Simulation summary

formula & space group & theory & remark & result \\
\hline
Sr$_{7}$CaPd$_{2}$O$_{12}$ (strontium calcium palladium oxide) & R32 & r2SCAN & signs depend on the cell's orientation & e$_{11}$ 0.02 C/m2; e$_{14}$ 0.01 C/m2 \\
CdGeAsP & I2$_{1}$2$_{1}$2$_{1}$ & r2SCAN & signs depend on the cell's orientation & e$_{14}$ -0.10 C/m2; e$_{25}$ -0.09 C/m2; e$_{36}$ 0.11 C/m2 \\
ZnSnAsP & I2$_{1}$2$_{1}$2$_{1}$ & r2SCAN & signs depend on the cell's orientation & e$_{14}$ -0.07 C/m2; e$_{25}$ -0.07 C/m2; e$_{36}$ -0.05 C/m2 \\
HfSnTe4 & No. 36 & r2SCAN+rVV10 and r2SCAN & signs depend on the cell's orientation & e$_{15}$ 0.05 C/m2; e$_{24}$ 0.24 C/m2; e$_{31}$ 0.03 C/m2; e$_{32}$ 0.13 C/m2; e$_{33}$ 0.16 C/m2 \\
Ca$_{3}$GeS$_{4}$ & Pmm2 & r2SCAN & signs depend on the cell's orientation & e$_{15}$ 1.61 C/m2; e$_{24}$ 0.41 C/m2; e$_{31}$ -0.10 C/m2; e$_{32}$ 0.17 C/m2; e$_{33}$ 0.35 C/m2 \\
BPS4 & I222 & r2SCAN+rVV10 and r2SCAN & signs depend on the cell's orientation & e$_{14}$ -0.03 C/m2; e$_{25}$ 0.02 C/m2; e$_{36}$ 0.02 C/m2 \\
Cd2ZnTe2Se & Cmc21 & r2SCAN+rVV10 and r2SCAN & signs depend on the cell's orientation & e$_{15}$ 0.08 C/m2; e$_{24}$ 0.08 C/m2; e$_{31}$ 0.09 C/m2; e$_{32}$ 0.10 C/m2; e$_{33}$ -0.17 C/m2 \\
Nb$_{4}$VO$_{12}$ (niobium vanadium oxide) & P1 & r2SCAN+U and HSE06 & signs depend on the cell's orientation & e$_{11}$ 0.40 C/m2; e$_{12}$ 0.03 C/m2; e$_{13}$ 1.15 C/m2; e$_{14}$ -0.02 C/m2; e$_{15}$ 0.16 C/m2; e$_{16}$ -2.85 C/m2 \\
BiSiF$_{7}$ & P2$_{1}$ & r2SCAN & signs depend on the cell's orientation & e$_{34}$ -0.10 C/m2; e$_{36}$ -0.17 C/m2 \\
Cr$_{3}$W(PO$_{4}$)$_{6}$ & P1 & r2SCAN+U and HSE06 & signs depend on the cell's orientation & e$_{11}$ 0.56 C/m2; e$_{12}$ -0.16 C/m2; e$_{13}$ -0.16 C/m2; e$_{14}$ -0.44 C/m2; e$_{15}$ -0.29 C/m2; e$_{16}$ 0.04 C/m2 \\
In$_{2}$Se$_{3}$ (indium selenide) & Imm2 & r2SCAN+rVV10 and r2SCAN & signs depend on the cell's orientation & e$_{15}$ -0.05 C/m2; e$_{24}$ 0.31 C/m2; e$_{31}$ -0.08 C/m2; e$_{32}$ 0.21 C/m2; e$_{33}$ 0.03 C/m2 \\
CsErSiS4 & P212121 & r2SCAN+rVV10 and r2SCAN & signs depend on the cell's orientation & e$_{14}$ 0.01 C/m2; e$_{25}$ 0.02 C/m2; e$_{36}$ -0.04 C/m2 \\
BaCu$_{2}$SnS$_{4}$ (barium copper tin sulfide) & C2 & r2SCAN & signs depend on the cell's orientation & e$_{14}$ 0.17 C/m2; e$_{16}$ -0.12 C/m2; e$_{21}$ -0.15 C/m2; e$_{22}$ -0.15 C/m2; e$_{23}$ -0.07 C/m2; e$_{25}$ 0.20 C/m2 \\
SnI2O6F2 & P21 & r2SCAN+rVV10 and r2SCAN & signs depend on the cell's orientation & e$_{34}$ -0.07 C/m2; e$_{36}$ 0.04 C/m2 \\
AgCoRhF6 & P312 & r2SCAN+U and HSE06 & signs depend on the cell's orientation & e$_{14}$ 0.04 C/m2; e$_{22}$ 0.06 C/m2 \\
SrCaZnSb2 & Cmc21 & r2SCAN+rVV10 and r2SCAN & signs depend on the cell's orientation & e$_{15}$ 0.10 C/m2; e$_{24}$ 0.23 C/m2; e$_{31}$ 0.26 C/m2; e$_{32}$ 0.55 C/m2; e$_{33}$ -0.93 C/m2 \\